DFT results

Crystal & Space group & Functional & Result \\
\hline
titanium trisulfide (TiS$_{3}$) & P2$_{1}$/m & r2SCAN+rVV10 & mean atoms-in-molecules (AIM) basin volume for Ti 8.8 Å3; mean atoms-in-molecules (AIM) basin volume for S 21.8 Å3 \\
DyZnPO & R-3m & DFT (r2SCAN) & mean atoms-in-molecules (AIM) basin volume for Dy 14.5 Å3; mean atoms-in-molecules (AIM) basin volume for Zn 12.9 Å3; mean atoms-in-molecules (AIM) basin volume for P 23.8 Å3; mean atoms-in-molecules (AIM) basin volume for O 14.1 Å3 \\
Sr$_{6}$RhAu$_{2}$N & P2$_{1}$/c & DFT (r2SCAN) & mean atoms-in-molecules (AIM) basin volume for Sr 22.6 Å3; mean atoms-in-molecules (AIM) basin volume for Rh 45.8 Å3; mean atoms-in-molecules (AIM) basin volume for Au 47.9 Å3; mean atoms-in-molecules (AIM) basin volume for N 23.3 Å3 \\
La$_{2}$Rh$_{3}$CuP$_{4}$ & P-4m2 & DFT (r2SCAN) & mean atoms-in-molecules (AIM) basin volume for La 19.8 Å3; mean atoms-in-molecules (AIM) basin volume for Rh 17.0 Å3; mean atoms-in-molecules (AIM) basin volume for Cu 12.7 Å3; mean atoms-in-molecules (AIM) basin volume for P 16.7 Å3 \\
Sc3AuGa2 & P4/mmm & DFT (r2SCAN) & mean atoms-in-molecules (AIM) basin volume for Sc 11.8 Å3; mean atoms-in-molecules (AIM) basin volume for Au 28.1 Å3; mean atoms-in-molecules (AIM) basin volume for Ga 25.2 Å3 \\
TiGaAl$_{2}$ & P4/mmm & DFT (r2SCAN) & mean atoms-in-molecules (AIM) basin volume for Ti 11.9 Å3; mean atoms-in-molecules (AIM) basin volume for Ga 20.4 Å3; mean atoms-in-molecules (AIM) basin volume for Al 14.4 Å3 \\
HgZnS2 & Pmn21 & DFT (r2SCAN) & mean atoms-in-molecules (AIM) basin volume for Hg 24.4 Å3; mean atoms-in-molecules (AIM) basin volume for Zn 13.4 Å3; mean atoms-in-molecules (AIM) basin volume for S 26.1 Å3 \\
(H$_{3}$O)$_{2}$SiF$_{6}$·2H$_{2}$O & P2$_{1}$/c & r2SCAN+rVV10 & mean atoms-in-molecules (AIM) basin volume for H 1.5 Å3; mean atoms-in-molecules (AIM) basin volume for Si 2.3 Å3; mean atoms-in-molecules (AIM) basin volume for O 18.5 Å3; mean atoms-in-molecules (AIM) basin volume for F 14.0 Å3 \\
SrPtF6 & P-31c & DFT (r2SCAN) & mean atoms-in-molecules (AIM) basin volume for Sr 17.9 Å3; mean atoms-in-molecules (AIM) basin volume for Pt 12.2 Å3; mean atoms-in-molecules (AIM) basin volume for F 15.7 Å3 \\
NiPTe & Pmn2$_{1}$ & DFT (r2SCAN) & mean atoms-in-molecules (AIM) basin volume for P 18.4 Å3; mean atoms-in-molecules (AIM) basin volume for Ni 11.7 Å3; mean atoms-in-molecules (AIM) basin volume for Te 24.1 Å3 \\
Sc2MgCo2 & Immm & DFT (r2SCAN) & mean atoms-in-molecules (AIM) basin volume for Sc 12.3 Å3; mean atoms-in-molecules (AIM) basin volume for Mg 6.9 Å3; mean atoms-in-molecules (AIM) basin volume for Co 26.7 Å3 \\
MoFe2Ni & I-4m2 & DFT (r2SCAN) & mean atoms-in-molecules (AIM) basin volume for Mo 14.0 Å3; mean atoms-in-molecules (AIM) basin volume for Fe 11.3 Å3; mean atoms-in-molecules (AIM) basin volume for Ni 12.1 Å3 \\
SrPd3AgAu & P-6m2 & DFT (r2SCAN) & mean atoms-in-molecules (AIM) basin volume for Sr 18.4 Å3; mean atoms-in-molecules (AIM) basin volume for Pd 20.0 Å3; mean atoms-in-molecules (AIM) basin volume for Ag 18.1 Å3; mean atoms-in-molecules (AIM) basin volume for Au 21.2 Å3 \\
Y$_{2}$AgZn$_{2}$ & C2/m & DFT (r2SCAN) & mean atoms-in-molecules (AIM) basin volume for Y 18.2 Å3; mean atoms-in-molecules (AIM) basin volume for Ag 25.2 Å3; mean atoms-in-molecules (AIM) basin volume for Zn 24.2 Å3 \\
BeP2 & P21/c & DFT (r2SCAN) & mean atoms-in-molecules (AIM) basin volume for Be 2.3 Å3; mean atoms-in-molecules (AIM) basin volume for P 23.2 Å3 \\
TiCuZn$_{2}$ & F-43m & DFT (r2SCAN) & mean atoms-in-molecules (AIM) basin volume for Ti 10.6 Å3; mean atoms-in-molecules (AIM) basin volume for Cu 15.1 Å3; mean atoms-in-molecules (AIM) basin volume for Zn 14.4 Å3 \\
dichromium pentoxide (Cr$_{2}$O$_{5}$) & Cmcm & r2SCAN+U+rVV10 & mean atoms-in-molecules (AIM) basin volume for Cr 7.3 Å3; mean atoms-in-molecules (AIM) basin volume for O 16.0 Å3 \\
BaMgPdAl & R3m & DFT (r2SCAN) & mean atoms-in-molecules (AIM) basin volume for Ba 33.8 Å3; mean atoms-in-molecules (AIM) basin volume for Mg 12.8 Å3; mean atoms-in-molecules (AIM) basin volume for Pd 41.8 Å3; mean atoms-in-molecules (AIM) basin volume for Al 20.9 Å3 \\
Ba$_{6}$Sn$_{2}$NF & Fm-3m & r2SCAN+rVV10 & mean atoms-in-molecules (AIM) basin volume for Ba 29.8 Å3; mean atoms-in-molecules (AIM) basin volume for Sn 60.2 Å3; mean atoms-in-molecules (AIM) basin volume for N 17.8 Å3; mean atoms-in-molecules (AIM) basin volume for F 14.7 Å3 \\
Ba$_{3}$Ca$_{2}$Sb$_{4}$ & C2/m & r2SCAN+rVV10 & mean atoms-in-molecules (AIM) basin volume for Ba 31.2 Å3; mean atoms-in-molecules (AIM) basin volume for Ca 16.2 Å3; mean atoms-in-molecules (AIM) basin volume for Sb 54.6 Å3 \\
Sn$_{7}$TeBr$_{12}$ & R-3 & r2SCAN+rVV10 & mean atoms-in-molecules (AIM) basin volume for Sn 24.2 Å3; mean atoms-in-molecules (AIM) basin volume for Te 37.6 Å3; mean atoms-in-molecules (AIM) basin volume for Br 40.9 Å3 \\
Cs$_{3}$Ag$_{2}$InF$_{9}$ & P-3m1 & DFT (r2SCAN) & mean atoms-in-molecules (AIM) basin volume for Cs 32.0 Å3; mean atoms-in-molecules (AIM) basin volume for Ag 16.5 Å3; mean atoms-in-molecules (AIM) basin volume for In 11.0 Å3; mean atoms-in-molecules (AIM) basin volume for F 14.6 Å3 \\
LaSn2Bi & P4/mmm & r2SCAN+rVV10 & mean atoms-in-molecules (AIM) basin volume for La 23.2 Å3; mean atoms-in-molecules (AIM) basin volume for Sn 29.5 Å3; mean atoms-in-molecules (AIM) basin volume for Bi 31.9 Å3 \\
MgPd$_{2}$Ag$_{2}$ & C2/m & DFT (r2SCAN) & mean atoms-in-molecules (AIM) basin volume for Mg 5.7 Å3; mean atoms-in-molecules (AIM) basin volume for Pd 19.5 Å3; mean atoms-in-molecules (AIM) basin volume for Ag 18.0 Å3 \\